Computed values

| compound | space group | system | theory | result |
|---|---|---|---|---|
| Pt3PdSe8 | No. 166 | - | r2SCAN+D3(BJ) | lattice parameter along the a axis 7.378 Å; unit cell dimension c 17.08 Å; density 8.189 g/cm3; mean nearest-neighbor separation 2.506 Å |
| Hf3TiO8 | No. 166 | at 12 GPa | HSE | lattice parameter along the a axis 3.479 Å; unit cell dimension c 33.71 Å; density 10.03 g/cm3; mean nearest-neighbor separation 2.092 Å; minimum first-shell distance around O 1.997 Å; maximum first-shell bond length around oxygen 2.445 Å |